Computed values

Task: estimate the r2SCAN result for MgNiRuSn (F-43m).
Answer: electrons per atom (filled shells, Sn 5p) 3.1 and band centre from the Fermi level (filled shells, Sn 5p) -4.28 eV